compound & symmetry & system & functional & remark & result & measured \\
\hline
NbFeIrAl & F-43m & neutral Nb vacancy, 32-atom cell & DFT (r2SCAN) & - & density of states within about 0.4 eV of the Fermi level 0.479 states/eV per atom; spin polarisation near the Fermi level 20.43 %; net spin moment of the cell 11.53 μB; largest spin moment on one atom 2.538 μB & - \\
monoclinic silicon monotelluride & C2 & 2D sheet, number of layers: 2 & HSEsol & doubtful: this k-mesh is coarse for a metal & electron affinity 3.57 eV & - \\
alpha-PbO2-type germanium dioxide & - & Na on the Ge site (Na_Ge), on 1 of 16 sublattice sites & DFT (PBEsol) & - & theoretical widest gap near the Fermi level 1.604 eV; theoretical gap between filled and empty levels 0.000 eV & undoped GeO2 (rutile, P42/mnm): band gap 4.6 eV \\
Fr2LuAgBr6 & I4/mmm & S substituting for Br, 1 in 18 & hybrid DFT (HSE06) & - & theoretical widest gap near the Fermi level 3.382 eV; theoretical gap between filled and empty levels 0.000 eV; net spin moment of the cell 1 μB; largest spin moment on one atom 0.642 μB & - \\
hexagonal Ti2Cu3Si & P6_3/mmc & - & DFT (PBEsol) & - & formation energy -0.35 eV/atom & - \\
monoclinic BaLaCuS3 & P2_1/m & (010) facet, film thickness 6.1 Å & DFT (r2SCAN) & - & electron affinity 2.69 eV & - \\
rhombohedral LaFBrI & R3m & Te on the I site (Te_I), on 1 of 7 sublattice sites & r²SCAN+D3(BJ) & - & net spin moment of the cell 1 μB & - \\
trigonal InSnBi & P3m1 & (11-20) facet, film thickness 5.1 Å & r²SCAN+SOC & - & work function 3.85 eV & - \\
cubic Ba2CaReO6 & Fm-3m & Rb on the Ba site (Rb_Ba), on 1 of 8 sublattice sites & PET-OMat-S (machine-learned potential) & - & substitution energy 1.90 eV & - \\
Zr5C4N & C2/m & - & DFT (LDA) & - & density of states within about 0.4 eV of the Fermi level 0.185 states/eV per atom & - \\
scandium monogermanide & - & (001)-oriented film, thickness of about 10 Å, with substitution of the outermost Sc by Lu & hybrid DFT (HSE06) & - & density of states within about 0.2 eV of the Fermi level 0.553 states/eV per atom & - \\
hexagonal Zr12C6As2PSe3 & P-62m & - & SevenNet-0 (machine-learned potential) & - & shear modulus (Hill average) 70.67 GPa; Young's modulus (Hill average) 182.8 GPa; highest zone-centre vibration of the computed cell 425.9 cm⁻¹; energy of mixing from Zr4C2PSe and Zr4C2AsSe in the P-6m2 structure 1.933 meV/atom; Poisson's ratio (Hill average) 0.294; longitudinal speed of sound in a polycrystal 6.044 km/s & - \\
hexagonal Zr2Ga & P6_3/mmc & (10-10) facet, film thickness 8.3 Å & DFT (r2SCAN) & - & work function 3.76 eV & - \\
trigonal Ni6Cu3Sn2Sb & P-3m1 & (10-10) facet, film thickness 7.2 Å & DFT (r2SCAN) & doubtful & density of states within about 0.2 eV of the Fermi level 0.683 states/eV per atom & - \\
monoclinic Mg3MoN4 & C2/m & (110) facet, film thickness 11.2 Å & hybrid DFT (HSE06) & - & surface energy 1.81 J/m2 & - \\
MgCN2 & R-3m & (11-20) surface, 6.5 Å film & MGGAC & - & theoretical smallest direct gap 4.769 eV & - \\
tetragonal Mg4PtCu & I422 & neutral Pt-on-Cu antisite (Pt_Cu), 48-atom host supercell, chemical potentials taken from the elemental phases & hybrid DFT (HSE06) & doubtful: it includes the strain energy of another functional's geometry & formation energy -1.92 eV & - \\
tetragonal GaAl2AsSb2 & I-4m2 & (100) facet, film thickness 6.4 Å & DFT (r2SCAN) & - & ionization potential 5.01 eV & - \\
La3CuSnS7 & P63 & - & hybrid DFT (HSE06) & - & theoretical widest gap near the Fermi level 2.967 eV; theoretical gap between filled and empty levels 2.967 eV & - \\
orthorhombic Zr2PdSi2 & Immm & (100) facet, film thickness 5.7 Å & DFT (PBEsol) & - & density of states within about 0.2 eV of the Fermi level 0.678 states/eV per atom & - \\
Fr2Ni3Te4 & Fmmm & (110) surface, 5.7 Å film & HISS & - & theoretical smallest direct gap 0.466 eV & - \\
tetragonal La2YNi & P4mm & (110) facet, film thickness 4.9 Å & vdW-DF & doubtful: it includes the strain energy of another functional's geometry & surface energy 0.85 J/m2 & - \\
monoclinic PtNiZn3 & C2/c & - & r²SCAN+rVV10 & - & volume 13.0 Å³/atom & - \\
AuCu & Pm-3m & (110) surface, 4.3 Å film & hybrid DFT (HSE06) & doubtful: it includes the strain energy of another functional's geometry & surface energy 1.01 J/m2 & - \\
trigonal RbGeVCl6 & P312 & (11-20) facet, film thickness 13.0 Å & DFT (PBEsol) & - & electron affinity 4.96 eV & - \\
SnSbTe3 & P21/m & sheet, 1 layer & DFT (PBEsol) & - & work function 4.87 eV & - \\
orthorhombic In2BiTe & Cmcm & (001) facet, film thickness 12.3 Å & DFT (r2SCAN) & - & ionization potential 4.19 eV & - \\
Ba2FeTaO6 & Fm-3m & Sn substituting for Fe, 1 in 4 & rMS-RPBEl & not the ground state; doubtful: it includes the strain energy of another functional's geometry & substitution energy -4.29 eV & - \\
PtTa2Se6 & - & neutral Pt-on-Se antisite (site 2 of 3) in a sheet, 27-atom cell, from the pure elements & r²SCAN+D3(BJ)-ATM & doubtful: it includes the strain energy of another functional's geometry & formation energy 1.92 eV & - \\
tetragonal Pd15CuIn4 & P4/mmm & neutral missing In atom (v_In) (site 2 of 2), 40-atom supercell & DFT (r2SCAN) & - & density of states within about 0.4 eV of the Fermi level 0.833 states/eV per atom & - \\
monoclinic CsMoO3 & P2_1/m & - & DFT (PBEsol) & - & magnetic moment 0.20 μB/atom & - \\
tetragonal Pd3NiCu2 & P4/mmm & - & DFT (PBEsol) & - & lattice constant a 2.924 Å; lattice constant c 9.042 Å & - \\